Calculated properties

| Compound | Space group | Case | Functional | Result |
|---|---|---|---|---|
| Hf2ZrTiO8 | I-42m | -1% uniaxial strain along [110] | DFT-r2SCAN | volume 10.9 Å³/atom |
| LuLaFe₄ | No. 216 | - | PET-OMat-S (machine-learned potential) | shear modulus (Hill average) 34.49 GPa; Young's modulus (Hill average) 89.82 GPa; elastic constant C11 114.7 GPa; elastic constant C12 56.14 GPa; elastic constant C44 38.49 GPa; Poisson's ratio (Hill average) 0.302 |
| LaRu₂Ge₂ | No. 139 | biaxially strained by -1% in the (110) plane | SCAN | density of states within about 0.2 eV of the Fermi level 0.426 states/eV per atom |
| AlWCo₄ | No. 216 | - | DFT-r2SCAN | density of states within about 0.2 eV of the Fermi level 0.977 states/eV per atom; spin polarisation near the Fermi level -34.35 %; largest spin moment on one atom 1.379 μB |